When Zr6MoIn5 (P2/m, no. 10) is calculated with r2SCAN, the L* is 78, the color coordinate a* is -1, the yellowness (b*) is 3 and the CIELAB chroma C* is 3.

When SmAuSb2 (P4/nmm) is calculated with r2SCAN+rVV10, the L* is 79, the color coordinate a* is -1, the yellowness (b*) is -1 and the CIELAB chroma C* is 1.

We ran r2SCAN on Y2Pt2In (P4/mbm, no. 127) and found that its L* is 77, its color coordinate a* is 0.00, its yellowness (b*) is 4 and its CIELAB chroma C* is 4.

We ran r2SCAN on Pd6CuAl2 (P42/mnm, no. 136) and found that its L* is 82, its color coordinate a* is -1, its yellowness (b*) is 4 and its CIELAB chroma C* is 4.

When Zr5Zn3 (P4/mmm) is calculated with r2SCAN, the L* is 80, the color coordinate a* is -1, the yellowness (b*) is 0.00 and the CIELAB chroma C* is 1.

When Mg4Ag3In (P4/mmm, no. 123) is calculated with r2SCAN, the L* is 93, the color coordinate a* is 1, the yellowness (b*) is -1 and the CIELAB chroma C* is 1.

We ran r2SCAN on YIrGa5 (P4/mmm, no. 123) and found that its L* is 79, its color coordinate a* is -1, its yellowness (b*) is 4 and its CIELAB chroma C* is 4.

We ran r2SCAN+rVV10 on Rh2Se (Cmcm, no. 63) and found that its L* is 80, its color coordinate a* is 1, its yellowness (b*) is -3 and its CIELAB chroma C* is 4.